First-principles data

Calculations on intermetallic Mg₂Au₃Zn₂ (No. 65) with r²SCAN yield a modulus of the zinc nuclear quadrupole coupling e²Qq/h of 8.28 MHz and a max. NQR freq. (Zn) of 2.43 MHz.
Calculations on intermetallic TiMnCo₂ (No. 123) with r²SCAN yield a modulus of the manganese nuclear quadrupole coupling e²Qq/h of 3.97 MHz, a max. NQR freq. (Mn) of 1.19 MHz, a Co-site Vzz of -3.71 ×10²¹ V/m², an EFG asymmetry (Co) of 0.70, a modulus of the cobalt nuclear quadrupole coupling e²Qq/h of 37.6 MHz and a max. NQR freq. (Co) of 7.65 MHz.
Calculations on the barium bismuth copper selenide BaBiCuSe₃ (No. 11) with r2SCAN+rVV10 yield a modulus of the bismuth nuclear quadrupole coupling e²Qq/h of 116 MHz, a max. NQR freq. (Bi) of 19.3 MHz, a Cu-site Vzz of 1.74 ×10²¹ V/m², an EFG asymmetry (Cu) of 0.10, a modulus of the copper nuclear quadrupole coupling e²Qq/h of 9.27 MHz and a max. NQR freq. (Cu) of 4.64 MHz.
Calculations on the tantalum ruthenium arsenide TaRuAs (No. 62) with r²SCAN yield a modulus of the ruthenium nuclear quadrupole coupling e²Qq/h of 7.47 MHz, a max. NQR freq. (Ru) of 1.99 MHz, an As-site Vzz of 1.76 ×10²¹ V/m², an EFG asymmetry (As) of 0.28, a modulus of the arsenic nuclear quadrupole coupling e²Qq/h of 13.2 MHz and a max. NQR freq. (As) of 6.69 MHz.
With r²SCAN, we obtain for Bi₂Ti₂O₇ (bismuth pyrotitanate) (No. 12) a modulus of the titanium nuclear quadrupole coupling e²Qq/h of 10.9 MHz and a max. NQR freq. (Ti) of 2.33 MHz.
Calculations on the scandium tantalum boride ScTa₂B₆ (No. 191) with r²SCAN yield a modulus of the tantalum nuclear quadrupole coupling e²Qq/h of 926 MHz, a max. NQR freq. (Ta) of 198 MHz, a B-site Vzz of -0.17 ×10²¹ V/m², an EFG asymmetry (B) of 0.45, a modulus of the boron nuclear quadrupole coupling e²Qq/h of 0.164 MHz and a max. NQR freq. (B) of 0.085 MHz.
With r²SCAN, we obtain for intermetallic MoCrNiRu (No. 47) a modulus of the chromium nuclear quadrupole coupling e²Qq/h of 4.15 MHz, a max. NQR freq. (Cr) of 2.18 MHz, a Ni-site Vzz of 0.61 ×10²¹ V/m², an EFG asymmetry (Ni) of 0.98, a modulus of the nickel nuclear quadrupole coupling e²Qq/h of 2.38 MHz and a max. NQR freq. (Ni) of 1.37 MHz.
Calculations on intermetallic Ba₅Cu₂In (No. 140) with r²SCAN yield a modulus of the indium nuclear quadrupole coupling e²Qq/h of 33.8 MHz and a max. NQR freq. (In) of 5.64 MHz.
Calculations on K₂La(NO₃)₅·2H₂O (No. 43) with r²SCAN yield a modulus of the lanthanum nuclear quadrupole coupling e²Qq/h of 10.7 MHz and a max. NQR freq. (La) of 2.22 MHz.
With r²SCAN, we obtain for HfZrNiSi2 (C2/m) a modulus of the zirconium nuclear quadrupole coupling e²Qq/h of 10.8 MHz, a max. NQR freq. (Zr) of 3.18 MHz, a Ni-site Vzz of 2.41 ×10²¹ V/m², an EFG asymmetry (Ni) of 0.33, a modulus of the nickel nuclear quadrupole coupling e²Qq/h of 9.45 MHz and a max. NQR freq. (Ni) of 4.81 MHz.
Calculations on the strontium calcium palladium antimonide Sr₂CaPd₃Sb₄ (No. 115) with r2SCAN+rVV10 yield a modulus of the calcium nuclear quadrupole coupling e²Qq/h of 0.233 MHz and a max. NQR freq. (Ca) of 0.050 MHz.
With r2SCAN+U+rVV10, we obtain for the barium nickel bromide Ba₂NiBr₆ (No. 14) a modulus of the nickel nuclear quadrupole coupling e²Qq/h of 10.6 MHz and a max. NQR freq. (Ni) of 5.84 MHz.
Calculations on LiBiMgO4 (Imma) with r²SCAN yield a modulus of the bismuth nuclear quadrupole coupling e²Qq/h of 428 MHz, a max. NQR freq. (Bi) of 69.7 MHz, a Mg-site Vzz of 0.85 ×10²¹ V/m², an EFG asymmetry (Mg) of 0.55, a modulus of the magnesium nuclear quadrupole coupling e²Qq/h of 4.08 MHz and a max. NQR freq. (Mg) of 1.16 MHz.
Calculations on BaNpMoO6 (C2) with r2SCAN+U yield a modulus of the molybdenum nuclear quadrupole coupling e²Qq/h of 4.86 MHz and a max. NQR freq. (Mo) of 1.46 MHz.
With r2SCAN+U, we obtain for Ba2UNbO6 (C2/m) a modulus of the niobium nuclear quadrupole coupling e²Qq/h of 15.4 MHz and a max. NQR freq. (Nb) of 2.56 MHz.
With r²SCAN, we obtain for the rubidium calcium rhenium nitride RbCa₂ReN₄ (No. 31) a modulus of the calcium nuclear quadrupole coupling e²Qq/h of 2.99 MHz, a max. NQR freq. (Ca) of 0.579 MHz, a Re-site Vzz of 6.49 ×10²¹ V/m², an EFG asymmetry (Re) of 0.70, a modulus of the rhenium nuclear quadrupole coupling e²Qq/h of 304 MHz and a max. NQR freq. (Re) of 84.6 MHz.
With r²SCAN, we obtain for Sr2ZnRhO6 (I4/m) a modulus of the zinc nuclear quadrupole coupling e²Qq/h of 4.08 MHz, a max. NQR freq. (Zn) of 1.22 MHz, a Rh-site Vzz of 1.49 ×10²¹ V/m² and an EFG asymmetry (Rh) of 0.00.
Calculations on Ca₃SbN (No. 194) with r²SCAN yield a modulus of the antimony nuclear quadrupole coupling e²Qq/h of 122 MHz, a max. NQR freq. (Sb) of 36.5 MHz, a N-site Vzz of -2.35 ×10²¹ V/m², an EFG asymmetry (N) of 0.00, a modulus of the nitrogen nuclear quadrupole coupling e²Qq/h of 1.16 MHz and a max. NQR freq. (N) of 0.869 MHz.
Calculations on the rubidium copper tantalum selenide RbCu₂TaSe₄ (No. 40) with r2SCAN+rVV10 yield a modulus of the tantalum nuclear quadrupole coupling e²Qq/h of 473 MHz and a max. NQR freq. (Ta) of 101 MHz.
With r2SCAN+rVV10, we obtain for C15H14BrCuN3O2 (P-1) a modulus of the bromine nuclear quadrupole coupling e²Qq/h of 145 MHz and a max. NQR freq. (Br) of 78.8 MHz.
With r2SCAN+rVV10, we obtain for Ra2IBrF2 (P4mm) a modulus of the bromine nuclear quadrupole coupling e²Qq/h of 10.3 MHz, a max. NQR freq. (Br) of 5.13 MHz, a F-site Vzz of -0.67 ×10²¹ V/m² and an EFG asymmetry (F) of 0.48.
With r2SCAN+rVV10, we obtain for Hg₃(BO₃)₂ (mercury(II) orthoborate) (No. 167) a modulus of the oxygen nuclear quadrupole coupling e²Qq/h of 5.34 MHz and a max. NQR freq. (O) of 1.53 MHz.
Calculations on C₁₀H₂₄Cl₄CuN₄S₂ (No. 2) with r2SCAN+rVV10 yield a modulus of the sulfur nuclear quadrupole coupling e²Qq/h of 35.5 MHz and a max. NQR freq. (S) of 20.3 MHz.
With r²SCAN, we obtain for intermetallic Ta₄NbMn (No. 123) a modulus of the manganese nuclear quadrupole coupling e²Qq/h of 24.1 MHz and a max. NQR freq. (Mn) of 7.22 MHz.
With r²SCAN, we obtain for intermetallic La₄NiGa (No. 15) a modulus of the gallium nuclear quadrupole coupling e²Qq/h of 21.2 MHz and a max. NQR freq. (Ga) of 10.7 MHz.
With r²SCAN, we obtain for intermetallic ScPd₅Al (No. 123) a modulus of the aluminum nuclear quadrupole coupling e²Qq/h of 1.98 MHz and a max. NQR freq. (Al) of 0.593 MHz.
With r²SCAN, we obtain for intermetallic CaScPt₂Al (No. 119) a modulus of the scandium nuclear quadrupole coupling e²Qq/h of 14.0 MHz, a max. NQR freq. (Sc) of 3.00 MHz, an Al-site Vzz of 0.82 ×10²¹ V/m², an EFG asymmetry (Al) of 0.00, a modulus of the aluminum nuclear quadrupole coupling e²Qq/h of 2.90 MHz and a max. NQR freq. (Al) of 0.871 MHz.
Calculations on intermetallic Gd₃Mg₃HgGa₂ (No. 189) with r²SCAN yield a modulus of the magnesium nuclear quadrupole coupling e²Qq/h of 0.210 MHz, a max. NQR freq. (Mg) of 0.063 MHz, a Ga-site Vzz of -3.91 ×10²¹ V/m², an EFG asymmetry (Ga) of 0.08, a modulus of the gallium nuclear quadrupole coupling e²Qq/h of 16.2 MHz and a max. NQR freq. (Ga) of 8.08 MHz.
Calculations on N₂H₄·H₂O (No. 152) with r2SCAN+rVV10 yield a modulus of the nitrogen nuclear quadrupole coupling e²Qq/h of 5.05 MHz and a max. NQR freq. (N) of 4.83 MHz.
Calculations on La₂Ge₂Bi (No. 65) with r2SCAN+rVV10 yield a modulus of the germanium nuclear quadrupole coupling e²Qq/h of 58.9 MHz, a max. NQR freq. (Ge) of 9.75 MHz, a Bi-site Vzz of 96.4 ×10²¹ V/m², an EFG asymmetry (Bi) of 0.02, a modulus of the bismuth nuclear quadrupole coupling e²Qq/h of 983 MHz and a max. NQR freq. (Bi) of 164 MHz.
Calculations on CoTi2S4 (C2/m) with r²SCAN yield a modulus of the titanium nuclear quadrupole coupling e²Qq/h of 14.6 MHz and a max. NQR freq. (Ti) of 3.12 MHz.
Calculations on intermetallic Hf₂CoPd (No. 12) with r²SCAN yield a modulus of the palladium nuclear quadrupole coupling e²Qq/h of 125 MHz and a max. NQR freq. (Pd) of 37.0 MHz.